DFT results

At the rev-vdW-DF2 level, BH3 adsorbed on bare Ru(0001) (coverage 0.99 per nm², intact) shows a minimum B-Ru distance between adsorbate B and surface Ru of 2.15 Å.